{"formula": "gas-phase dissociative electron attachment e⁻ + Zr(OEt) → Zr + OEt⁻", "xc": "CCSD(T)//ωB97X-D3(BJ)", "remark": "not checked against measurements; an atom's spin-orbit lowering may be too small", "reaction threshold energy from thermochemistry at 0 K [eV]": 3.30}
{"formula": "the gas-phase dissociative electron attachment e⁻ + Ge(NMe2)3 → Ge(NMe2)2 + NMe2⁻", "xc": "PBE0-D3(BJ)//ωB97X-D3(BJ)", "remark": "not checked against measurements", "reaction threshold energy from thermochemistry at 0 K [eV]": 0.66}
{"formula": "process IrF2Cl(g) + e⁻ → IrF2(g) + Cl⁺(g) + 2e⁻", "xc": "B2GP-PLYP-D3(BJ)//ωB97X-D3(BJ)", "remark": "not checked against measurements", "reaction threshold energy from thermochemistry at 0 K [eV]": 15.39}
{"formula": "gas-phase dissociative ionization e⁻ + SiCl3(dmae) → SiCl2(dmae)⁺ + Cl + 2 e⁻", "case": "dmae: 2-dimethylaminoethoxo", "xc": "PBE0-D3(BJ)//ωB97X-D3(BJ)", "remark": "not checked against measurements", "reaction threshold energy from thermochemistry at 0 K [eV]": 9.28}